MoPdCoNiGe2 (P4mm) ((1+1) SL) was studied in PET-OMat-S (machine-learned potential), where its elastic constant C44 equals 52.57 GPa, its Voigt-Reuss-Hill Poisson ratio ν_VRH equals 0.355, its polycrystalline longitudinal sound velocity equals 5.193 km/s, its transverse wave speed cT in a polycrystalline solid equals 2.461 km/s and its elastic-constant Debye temperature TD equals 343.1 K.